Compound	Case	Method	Remark	Size of the quadrupole coupling C_Q of ⁶⁷Zn (mean over 12 sites where that is Zn) [MHz]	Size of the quadrupole coupling C_Q of ⁶⁷Zn (lowest of 12 sites where that is Zn) [MHz]	Size of the quadrupole coupling C_Q of ⁶⁷Zn (highest of 12 sites where that is Zn) [MHz]	Scatter (1σ) of the size of the quadrupole coupling C_Q of ⁶⁷Zn (over 12 sites where that is Zn) [MHz]
amorphous InGaZnO4 of low density (5.24 g/cm³)	nearest metal to an H on metal at interstitial H (charge -1)	r2SCAN meta-GGA	such values missed their lab check; a learned potential made the glass; some sites aren't minima in HSE06; some sites include a lasting rearrangement of the glass; most sites probably have a lower form	21.1	8.6	38.0	9.0